Formula; Symmetry; System; Functional; Remark; top zone-centre optical mode [1/cm]
LiNaH2; P4/mmm; -; PET-OMAD-S+D3(BJ) (machine-learned potential); without LO-TO splitting; 1079
PtSe2; -; atomically thin sheet; PBEsol; without LO-TO splitting; 230
InGaPSb; Pmm2; on the lattice of InGaAsSb; PBEsol; without LO-TO splitting; 280
SnCo3Ti3Si2; P-62m; -; MACE-MPA-0 (machine-learned potential); without LO-TO splitting; 392